First-principles data

Formula, Case, Theory, Remark, Result
"SiMe3(NMe2) adsorbed on W(110), with half a layer of O in threefold hollows (2×1)", "coverage 0.88 × 10¹⁴ cm⁻², molecular state", r2SCAN+rVV10, -, surface distortion energy 0.02 eV; adsorbate deformation energy 0.08 eV; adsorbate-surface interaction energy E_int at the adsorbed geometry -0.94 eV; adsorption energy contribution from nonlocal vdW correlation -0.59 eV
"InMe3 adsorbed on hydroxylated monoclinic HfO2(001), with 7.6 bridging OH per nm²", "coverage 0.95 × 10¹⁴ cm⁻², molecular state", r2SCAN+rVV10, -, surface distortion energy 0.18 eV; adsorbate deformation energy 0.16 eV; adsorbate-surface interaction energy E_int at the adsorbed geometry -1.56 eV; adsorption energy contribution from nonlocal vdW correlation -0.45 eV
"acetic acid adsorbed on fluorinated α-Al2O3(0001), with 15.3 bridging F per nm²", "coverage 0.73 per nm², intact", r2SCAN+rVV10, -, surface distortion energy 0.01 eV; adsorbate deformation energy 0.00 eV; adsorbate-surface interaction energy E_int at the adsorbed geometry -0.33 eV; adsorption energy contribution from nonlocal vdW correlation -0.20 eV
Ti(OtBu)4 adsorbed on α-cristobalite SiO2(101) with 4.9 single silanols per nm², "coverage 0.61 × 10¹⁴ cm⁻², molecular state", r2SCAN+rVV10, -, surface distortion energy 0.24 eV; adsorbate deformation energy 0.14 eV; adsorbate-surface interaction energy E_int at the adsorbed geometry -1.70 eV; adsorption energy contribution from nonlocal vdW correlation -0.63 eV
"CoCp(CO)2 adsorbed on Ge(100)-(2×1), with one H on each dimer atom", "coverage 0.78 per nm², intact", r2SCAN+rVV10, -, surface distortion energy 0.00 eV; adsorbate deformation energy 0.00 eV; adsorbate-surface interaction energy E_int at the adsorbed geometry -0.46 eV; adsorption energy contribution from nonlocal vdW correlation -0.34 eV
Mo(C6H6)2 adsorbate on a bare α-MoO3(010) slab, "coverage 0.77 × 10¹⁴ cm⁻², molecular state", r2SCAN+rVV10, "the gap nearly closes, so it's sensitive to the cell and method; at best metastable, as a reacted form is lower in r2SCAN+rVV10", surface distortion energy 0.26 eV; adsorbate deformation energy 0.02 eV; adsorbate-surface interaction energy E_int at the adsorbed geometry -2.52 eV; adsorption energy contribution from nonlocal vdW correlation -0.48 eV
SiBr4 on the bare (101) surface of anatase TiO2, "coverage 0.86 × 10¹⁴ cm⁻², molecular state", r2SCAN+rVV10, "at best metastable, as a reacted form is lower in r2SCAN+rVV10", surface distortion energy 1.53 eV; adsorbate deformation energy 2.50 eV; adsorbate-surface interaction energy E_int at the adsorbed geometry -5.16 eV; adsorption energy contribution from nonlocal vdW correlation -0.59 eV; ΔZPE_ads 0.02 eV; highest harmonic wavenumber of the adsorbate 802 cm^-1
"SrO-terminated tetragonal SrTiO3(001), hydroxylated with 3.3 two-Sr-bridging OH and 3.3 lattice OH per nm², with SiCl4 adsorbed", "coverage 0.83 × 10¹⁴ cm⁻², molecular state", r2SCAN+rVV10, "the real surface's reconstruction is left out; the surface is metastable, as it has a lower form; at best metastable, as a reacted form is lower in r2SCAN+rVV10; a bond of the surface opens", surface distortion energy 2.64 eV; adsorbate deformation energy 4.94 eV; adsorbate-surface interaction energy E_int at the adsorbed geometry -10.52 eV; adsorption energy contribution from nonlocal vdW correlation -0.52 eV; ΔZPE_ads 0.03 eV; highest harmonic wavenumber of the adsorbate 749 cm^-1
"Mo(CO)6 on H-covered Co(0001) (θ_H = 1 ML, fcc hollows)", "coverage 1.19 × 10¹⁴ cm⁻², molecular state", r2SCAN+rVV10, -, surface distortion energy 0.00 eV; adsorbate deformation energy 0.01 eV; adsorbate-surface interaction energy E_int at the adsorbed geometry -0.45 eV; adsorption energy contribution from nonlocal vdW correlation -0.40 eV
adsorbed O2 on clean RuO2(110), "coverage 0.85 × 10¹⁴ cm⁻², molecular state", r2SCAN+rVV10, the slab's magnetism is unchecked; the slab's magnetism is probably much exaggerated, surface distortion energy 0.75 eV; adsorbate deformation energy 0.33 eV; adsorbate-surface interaction energy E_int at the adsorbed geometry -2.30 eV; adsorption energy contribution from nonlocal vdW correlation -0.22 eV; ΔZPE_ads 0.06 eV; highest harmonic wavenumber of the adsorbate 1049 cm^-1
SiH4 on bare beta-Ga2O3(010), "coverage 0.73 × 10¹⁴ cm⁻², molecular state", r2SCAN+rVV10, "partly dissociated, with a bond stretched by over 18%; the surface is metastable, as it has a lower form; at best metastable, as a reacted form is lower in r2SCAN+rVV10", surface distortion energy 1.52 eV; adsorbate deformation energy 2.87 eV; adsorbate-surface interaction energy E_int at the adsorbed geometry -5.93 eV; adsorption energy contribution from nonlocal vdW correlation -0.24 eV; ΔZPE_ads 0.09 eV; highest harmonic wavenumber of the adsorbate 2127 cm^-1
"COS on unpassivated, bare Cu(111)", "coverage 1.14 × 10¹⁴ cm⁻², molecular state", r2SCAN+rVV10, "at best metastable, as a reacted form is lower in r2SCAN+rVV10", surface distortion energy 0.03 eV; adsorbate deformation energy 0.01 eV; adsorbate-surface interaction energy E_int at the adsorbed geometry -0.43 eV; adsorption energy contribution from nonlocal vdW correlation -0.23 eV; ΔZPE_ads 0.00 eV; highest harmonic wavenumber of the adsorbate 2083 cm^-1
"MoCl5 on an initially clean (010) face of NiSi, orthorhombic Pnma cell, shortest axis b", "coverage 0.89 × 10¹⁴ cm⁻², molecular state", r2SCAN+rVV10, "partly dissociated, with a bond stretched by over 18%; the thin slab distorts; the surface is metastable, as it has a lower form; at best metastable, as a reacted form is lower in r2SCAN+rVV10", surface distortion energy 0.39 eV; adsorbate deformation energy 3.40 eV; adsorbate-surface interaction energy E_int at the adsorbed geometry -8.37 eV; adsorption energy contribution from nonlocal vdW correlation -0.75 eV; ΔZPE_ads 0.02 eV; highest harmonic wavenumber of the adsorbate 394 cm^-1
Ta(NtBu)(NEt2)3 adsorbed on β-Si3N4(0001) with 6.0 F and 6.0 NH per nm², "coverage 0.67 × 10¹⁴ cm⁻², molecular state", r2SCAN+rVV10, -, surface distortion energy 0.01 eV; adsorbate deformation energy 0.07 eV; adsorbate-surface interaction energy E_int at the adsorbed geometry -0.97 eV; adsorption energy contribution from nonlocal vdW correlation -0.80 eV
Mo(C6H6)2 on Ta-ended bare θ-TaN(0001), "coverage 1.12 × 10¹⁴ cm⁻², molecular state", r2SCAN+rVV10, "partly dissociated, with a bond stretched by over 18%; the surface is metastable, as it has a lower form", surface distortion energy 0.48 eV; adsorbate deformation energy 7.25 eV; adsorbate-surface interaction energy E_int at the adsorbed geometry -12.64 eV; adsorption energy contribution from nonlocal vdW correlation -1.24 eV
"CH3F on the Si(100)-(2×1):H surface, one H on every dimer atom", "coverage 0.85 × 10¹⁴ cm⁻², molecular state", r2SCAN+rVV10, -, surface distortion energy 0.00 eV; adsorbate deformation energy 0.00 eV; adsorbate-surface interaction energy E_int at the adsorbed geometry -0.24 eV; adsorption energy contribution from nonlocal vdW correlation -0.14 eV; ΔZPE_ads 0.02 eV; highest harmonic wavenumber of the adsorbate 3122 cm^-1